First-principles data

compound  space group  system  method  result
BaCaTi2O6  P4/mmm  +0.5% uniaxial strain along [110]  DFT (r2SCAN)  cell length a 3.938 angstrom; unit cell dimension c 7.838 angstrom; density 5.042 g cm⁻³; average nearest-neighbor distance ⟨d_NN⟩ 2.107 angstrom; shortest center-to-vertex distance in the Ba coordination polyhedron 2.776 angstrom; distance from barium to the furthest atom in its first coordination sphere 2.855 angstrom
SnWS₂Te₂  Imm2, orthorhombic  -  DFT-PBEsol  cell length a 7.019 angstrom; cell length b 8.298 angstrom; unit cell dimension c 11.37 angstrom; density 6.236 g cm⁻³; average nearest-neighbor distance ⟨d_NN⟩ 2.553 angstrom; shortest center-to-vertex distance in the Sn coordination polyhedron 2.625 angstrom
NiPdGeSi  Pmn2₁, orthorhombic  under biaxial strain of -1% in the (001) plane  DFT-PBEsol  cell length a 3.386 angstrom; cell length b 5.443 angstrom; unit cell dimension c 5.991 angstrom; density 7.996 g cm⁻³; average nearest-neighbor distance ⟨d_NN⟩ 2.361 angstrom; shortest center-to-vertex distance in the Ni coordination polyhedron 2.398 angstrom
ordered In₀.₅Ga₀.₅N  P4̄m2, tetragonal  uniaxial [110] strain of +2%  DFT-PBEsol  cell length a 3.361 angstrom; unit cell dimension c 4.752 angstrom; density 6.579 g cm⁻³; average nearest-neighbor distance ⟨d_NN⟩ 2.020 angstrom; shortest center-to-vertex distance in the N coordination polyhedron 1.979 angstrom; distance from nitrogen to the furthest atom in its first coordination sphere 2.144 angstrom
Pt₄Ru  I4/mmm, tetragonal  under biaxial strain of -1.5% in the (001) plane  DFT-PBE  cell length a 2.726 angstrom; unit cell dimension c 20.22 angstrom; density 19.48 g cm⁻³; average nearest-neighbor distance ⟨d_NN⟩ 2.716 angstrom; shortest center-to-vertex distance in the Pt coordination polyhedron 2.710 angstrom; distance from platinum to the furthest atom in its first coordination sphere 2.853 angstrom
ReEuGdC₂  Pnma, orthorhombic  -  PBE+U  cell length a 6.720 angstrom; cell length b 5.295 angstrom; unit cell dimension c 10.38 angstrom
GeHg₂SnO₅  P3m1, trigonal  at a pressure of 1.5 GPa  r²SCAN+D3(BJ)  cell length a 3.046 angstrom; unit cell dimension c 15.71 angstrom; density 8.847 g cm⁻³; average nearest-neighbor distance ⟨d_NN⟩ 2.144 angstrom; shortest center-to-vertex distance in the O coordination polyhedron 1.971 angstrom; distance from oxygen to the furthest atom in its first coordination sphere 2.410 angstrom
CsRbAu2  P4/mmm  -  DFT-PBE  cell length a 4.287 angstrom; unit cell dimension c 8.558 angstrom; density 6.463 g cm⁻³; average nearest-neighbor distance ⟨d_NN⟩ 3.678 angstrom